* reaction Ru(cymene)* → Ru(cyclo[C(C(CH3)2)CHCHC(CH3)CHCH])* + H* on Ru(10-11), cymene: p-cymene: optB88-vdW//rev-vdW-DF2 (remark: the same calculation in rev-vdW-DF2 missed its lab check) forward barrier E_a,fwd, referenced to the adsorbed reactant 0.84 eV